Computed values

compound, space group, system, method, remark, result
α-quartz silicon(IV) oxide, "P3_221, #154", "complex of sodium at an interstitial site and a substitutional germanium impurity at the silicon site, charge 0, spin 1/2, about C1 symmetry, nucleus: Ge with 4 O at 1.82 to 1.91 Å, part of the defect and with the most spin", r2SCAN on HSE06 geometries, this charge is never the stable one, nuclear quadrupole coupling constant CQ of ⁷³Ge -43.9 MHz; site spin magnetisation (Voronoi-cell integration) 0.500 electrons
baddeleyite-type hafnium(IV) oxide, -, "iron at an interstitial site, charge state +2, 2 unpaired electrons, free-carrier scattering neglected, defect concentration 1 × 10²⁰ cm⁻³", r2SCAN + T-matrix and Boltzmann transport, this method missed its lab check on dopants that give free carriers; the defect's scattering is probably a little low; leaves out scattering by the defect's spin or reorientation; the host's anharmonic force constants fit less well than usual, avg. phonon-defect relaxation rate 1/τ_def (f = 1.5 THz) 3.7 ns⁻¹; avg. phonon-defect relaxation rate 1/τ_def (f = 2 THz) 9.7 ns⁻¹; avg. phonon-defect relaxation rate 1/τ_def (f = 3 THz) 57 ns⁻¹; avg. phonon-defect relaxation rate 1/τ_def (f = 4 THz) 81 ns⁻¹; avg. phonon-defect relaxation rate 1/τ_def (f = 6 THz) 110 ns⁻¹; avg. phonon-defect relaxation rate 1/τ_def (f = 8 THz) 92 ns⁻¹